Calculated properties

Within PBE+U, CsZnCoF6 (space group Imma) is found to have a magnetization M of 0.00 Bohr magnetons per atom.
Within DFT-PBEsol, MnBi₂Se₄ (space group C2/m) (-1.5% isotropic strain within the (001) plane) is found to have a longest Mn–X distance (X = first-shell neighbor) of 2.685 Å and a strain perpendicular to the (001) plane of 1.653 %.